r²SCAN+SOC predicts that a (100)-oriented Rh2Pt surface (space group Pnma, #62) (8.1 Å film) (remark: doubtful: it includes the strain energy of another functional's geometry) has a surface formation energy of 2.48 J/m2.
DFT (r2SCAN) gives MgCdS2 (space group Cm) an average volume per atom of 23.9 Å3/atom.
HSE12s gives a (010)-oriented ScHfAu4 surface (space group C2/m, #12) (7.0 Å film) (remark: doubtful: it includes the strain energy of another functional's geometry) a surface formation energy of 1.90 J/m2.
AM05 predicts that AgTlO2 (space group R-3m) has an electronic density of states near the Fermi level (within about 0.4 eV) of 0.296 states/eV per atom.
OFR2 gives Ag_Pd in Hf2PdCu2 (space group P4/mbm, #127) (1 in 6) an electronic density of states near the Fermi level (within about 0.4 eV) of 0.763 states/eV per atom.
hybrid DFT (HSE06) gives Mo substituting for Cr in Cr2B (space group I4/mcm) (1 in 16) an electronic density of states near the Fermi level (within about 0.4 eV) of 0.434 states/eV per atom.
hybrid DFT (HSE06) gives the (010) surface of NbVO5 (space group P21/m) (3.7 Å film) a computed band gap Eg of 3.90 eV.
rVV10 predicts that SnZnSe2 (space group P63mc) has a bulk elastic modulus of 28 GPa.